tetragonal HfO$_{2}$, Ir atom occupying a Hf lattice site (IrHf), 1 out of 8
functional: LMBJ
calculated widest gap near the Fermi level: 1.928 eV
calculated gap between filled and empty levels: 1.928 eV
measured: undoped HfO2 (phase not stated): band gap 5.8 eV